Simulation summary

When Cd4Br3Cl5 [Pm] is calculated with r²SCAN+D3(BJ), the heat of formation is -1.35 eV atom⁻¹.

We ran DFT (LDA) on CaAu3Si [I4mm] and found that its heat of formation is -0.55 eV atom⁻¹.

We ran HSE06+D3(BJ) on TiZrSnS6 [Cm] and found that its heat of formation is -1.31 eV atom⁻¹.

When Au2Zn [I4/mmm] is calculated with DFT-r2SCAN, the heat of formation is -0.17 eV atom⁻¹.

We ran MACE-MPA-0+D3(BJ) (machine-learned potential) on LiAgNb2O6 [R3] and found that its heat of formation is -2.29 eV atom⁻¹.

When Pb2CdSeSTe [Cm] is calculated with DFT (LDA), the heat of formation is -0.45 eV atom⁻¹.

When molybdenum triboride (MoB3) [R-3m] is calculated with DFT (LDA), the heat of formation is -0.35 eV atom⁻¹.

When LaCd [Cmcm] is calculated with DFT-r2SCAN, the heat of formation is -0.32 eV atom⁻¹.